First-principles data

At the WC level, Nb2O5 (Pbam) (+1% uniaxial strain along [010], other dimensions held) shows a mean electron mass of 0.94 electron masses. In the lab, Nb2O5 (α) shows an electron mass of 4 m_e (oxygen-deficient, n-type, Seebeck effect). At the DFT (LDA) level, cotunnite-type stannous chloride shows a mean electron mass of 0.80 electron masses. According to optB88-vdW, Zn5MgO6 (P31m) ((0001) plane strained biaxially by -2.25%) has a mean electron mass of 0.19 electron masses. At the DFT-PBE level, In2GaAlO6 (Cm) (-3% uniaxial strain along [010], other dimensions held) shows a mean electron mass of 0.23 electron masses. At the revPBE+D3 level, SnGeSi4O12 (C2) ((001) plane strained biaxially by -2%) shows a mean electron mass of 0.68 electron masses. At the rev-vdW-DF2 level, Sn3S2Se (C2/m) (remark: doubtful: the gap is so narrow that the bands may be inverted) shows a mean electron mass of 0.23 electron masses. At the rVV10 level, boron nitride (P6_3/mmc) shows a mean electron mass of 0.56 electron masses. According to DFT (LDA), LiNaAsPN4 (I-4) has a mean electron mass of 0.54 electron masses. At the DFT-PBEsol level, Al2YScO6 (P-3m1) shows a mean electron mass of 0.41 electron masses. At the DFT-PBEsol level, ordered Hf0.25Ti0.75O2 (Cmmm) ((100) plane strained biaxially by +3%) shows a mean electron mass of 1.06 electron masses. At the AM05 level, NaCl-type sodium iodide shows a mean electron mass of 0.27 electron masses. At the DFT-PBEsol level, manganese(II,III) oxide (Fdd2) (uniaxial ε_[001] = -2.4%, ε⊥ = 0) shows a mean electron mass of 1.46 electron masses. According to DFT (LDA), ordered Ga0.25Al0.75As (Cm) (sheared by +4.5% between the [001] and [010] axes) has a mean electron mass of 0.13 electron masses. At the DFT-PBEsol level, 39R-SiC (R3m) (+1.5% biaxial strain in the (0001) plane) shows a mean electron mass of 0.46 electron masses. In the lab, unstrained SiC (α, P63mc) shows an electron mass of 0.6 m_e (averaged effective mass). According to DFT (r2SCAN), Al3ScO6 (Cm) ((100) plane strained biaxially by +2.4%) (remark: doubtful) has a mean electron mass of 1.45 electron masses. According to DFT (r2SCAN), PbTlBr3 (Pm-3m) has a mean electron mass of 0.61 electron masses. According to DFT-PBE, lutetium tantalate (P-4m2) (remark: doubtful) has a mean electron mass of 0.71 electron masses. At the vdW-DF-C09 level, Pb3AsPO8 (R3m) (at p = 2 GPa) shows a mean electron mass of 0.57 electron masses. At the DFT-PBE level, GeBiSb3Te7 (P3m1) (remark: doubtful: the gap is so narrow that the bands may be inverted) shows a mean electron mass of 0.11 electron masses. According to revPBE, Zr3Si3N8 (R3) has a mean electron mass of 1.08 electron masses. At the r²SCAN+D4 level, ordered Al0.5Ga0.5P0.75As0.25 (Pm) ([100] axis strained uniaxially by +1.6%) shows a mean electron mass of 0.27 electron masses. According to DFT (r2SCAN), Ag3PS4 (Pmn21) has a mean electron mass of 0.24 electron masses. At the DFT-PBE level, SnHfSi2O8 (P2) ((010) plane strained biaxially by +1%) shows a mean electron mass of 0.45 electron masses. At the DFT-PBE level, yttrium scandate (Pnma) ((001) in-plane biaxial strain of +4.5%, no out-of-plane cell relaxation) shows a mean electron mass of 1.86 electron masses. According to DFT-PBE, alpha-quartz silica (P3_221) ((0001) plane strained biaxially by +3.6%) has a mean electron mass of 3.21 electron masses. In experiments on SiO2 (amorphous), the electron mass is 0.5 m_e (film, tunnelling effective mass, thermally grown thin oxide, Fowler-Nordheim tunnelling). At the WC level, Ca2AuN (Fm-3m) (at 5 GPa) (remark: doubtful: the gap is so narrow that the bands may be inverted) shows a mean electron mass of 0.13 electron masses. According to DFT-PBEsol, Pb2HfTiO6 (Pmm2) (-2% uniaxial strain along [010]) (remark: doubtful) has a mean electron mass of 0.99 electron masses. At the DFT (r2SCAN) level, Li2AlInTe4 (I-4) shows a mean electron mass of 0.53 electron masses. According to DFT-PBE, AlGa6P7 (R3m) ([11-20] axis strained uniaxially by +1%) (remark: doubtful) has a mean electron mass of 0.30 electron masses. According to DFT-PBEsol, Al2InBN4 (Pm) (keeping the GaAl2BN4 lattice) has a mean electron mass of 0.36 electron masses. At the DFT (LDA) level, zirconia (P4_2/nmc) ([110] axis strained uniaxially by +2%) shows a mean electron mass of 0.74 electron masses. According to DFT-PBE, HgCuSBr (Pmma) has a mean electron mass of 0.27 electron masses.